Y₂AlSe in Cmcm, No. 63
functional: r2SCAN meta-GGA
color coordinate L*: 70
CIELAB a*: -2
b* coordinate in CIELAB colour space: 10
C*ab: 11